DFT results

GaAl3As4 (space group P-3m1), -2.4% biaxial strain in the (11-20) plane by DFT-PBEsol => cell volume per atom 18.0 A^3/atom
InSc3O6 (space group R3, #146), biaxially strained by +1% in the (0001) plane by PET-OMAD-S+D3(BJ) (machine-learned potential) => strain energy 2.511 meV/atom, average in-plane normal stress (+ tensile, − compressive) 3.543 GPa
Fe7O8 (space group R-3m) by DFT-PBEsol => DOS near EF (about ±0.4 eV) 0.760 states/eV per atom, near-EF spin polarization -16.97 %, largest single-site spin moment (m_max) 3.584 μB
IrCo5 (space group C2/m, #12), +1.5% [100] uniaxial strain, lateral dimensions fixed by SevenNet-0 (machine-learned potential) => strain energy 2.583 meV/atom, uniaxial stress (+ tensile, − compressive) 4.728 GPa
LiHS (lithium bisulfide) (space group Pmc21, #26) by AM05 => formation enthalpy -0.78 eV atom⁻¹ [observed: LiHS (phase not stated): formation enthalpy = -60.1 kcal/mol (298 K)]
Ga2NP (space group P3m1, #156), P3m1 configuration, 25% heteroatomic pairs by DFT-PBE => cell volume per atom 16.1 A^3/atom
LaScO3 (lanthanum scandium oxide) (space group P3m1, #156) by DFT-PBEsol => softest optical mode frequency at q = 0 (negative if unstable) 139.3 1/cm
RbCdSb (space group P4/nmm, #129), biaxially strained by -1.2% in the (001) plane by DFT-r2SCAN => cell volume per atom 34.1 A^3/atom